First-principles data

At the HISS level, the N_i defect in monoclinic zirconia (total magnetic moment 1 μB for q = +4 and 0 μB for q = +3, metastable configuration at q = +3) (remark: one charge is never the lowest (negative U); the host also self-traps holes; such barriers missed their lab check, and real ones can be far lower) shows a classical hole trapping barrier from configuration-coordinate potential energy curves, defect charge +3 before capture of 0.04 eV and a Marcus barrier height for hole trapping at the defect with charge +3 of 0.04 eV.
According to HSE, the Zn_Ti defect in rutile titanium dioxide in P4_2/mnm (total spin moment of 1 μB in the -1 charge state and 0 μB in the -2 charge state) (remark: one charge is never the lowest (negative U); depends on the cell's size; such barriers missed their lab check, and real ones can be far lower) has a classical barrier to electron trapping by the defect in charge state -1, from configuration-coordinate curves of 0.61 eV.
At the r²SCAN level, the Ta_Hf-N_O associate in baddeleyite-type hafnium oxide (at the O site with 3 Hf neighbors (average distance 2.08 Å), spin moment 1 μB in the +3 charge state and 0 μB in the +2 charge state, with the +2 charge state in a metastable structure) (remark: one charge is never the lowest (negative U); the pair isn't bound at some charges; such barriers missed their lab check, and real ones can be far lower) shows a classical barrier to electron trapping by the defect in charge state +3, from configuration-coordinate curves of 1.42 eV and a Marcus barrier height for electron trapping at the defect with charge +3 of 1.19 eV.
At the HISS level, the H_i-C_N associate in beta-silicon nitride in P6_3/m (at the N site with 3 Si neighbors (average distance 1.74 Å), spin moment 1 μB in the -1 charge state and 0 μB in the -2 charge state, with the -2 charge state in a metastable structure) (remark: one charge is never the lowest (negative U); the pair isn't bound at some charges; such barriers missed their lab check, and real ones can be far lower) shows a classical barrier to electron trapping by the defect in charge state -1, from configuration-coordinate curves of 0.24 eV and a Marcus barrier height for electron trapping at the defect with charge -1 of 0.22 eV.
At the HSE level, the V_O-Li_Ga associate in β-gallium oxide in C2/m (4 O around the Ga site (mean 1.84 Å) and 3 Ga around the O site (mean 1.91 Å), M = 1 μ_B for charge +1, 0 μ_B for charge 0) (remark: the carrier changes its orbital on the way; the host also self-traps holes; from an extrapolated curve; such barriers missed their lab check, and real ones can be far lower) shows a classical hole trapping barrier from configuration-coordinate potential energy curves, defect charge 0 before capture of 0.01 eV.
According to HISS, Si on C's site next to interstitial O in 4H-SiC in P63mc (on the quasi-cubic site of C, net spin 1 μB at charge +3 and 0 μB at charge +2) (remark: one charge is never the lowest (negative U); such barriers missed their lab check, and real ones can be far lower) has a classical hole trapping barrier from configuration-coordinate potential energy curves, defect charge +2 before capture of 0.04 eV and a Marcus barrier height for hole trapping at the defect with charge +2 of 0.04 eV.